DFT-HSE06 run on WPtCu (P-6m2) finished: elastic Debye temperature = 354.9 K
DFT (LDA) run on Cs2Li4Br5Cl (I-42m), at 0.5 GPa finished: lowest optical phonon at the zone centre (negative if imaginary) = 53.84 cm⁻¹
DFT-HSE06 run on GaAg3 (Pm-3m) finished: energy of formation = 0.0 eV/atom
EAM (force field) run on WCo3Al2 (P4/mmm) (remark: doubtful: it relaxed to a cell whose proportions differ from the given one's by over 8%) finished: lowest optical phonon at the zone centre (negative if imaginary) = 85.86 cm⁻¹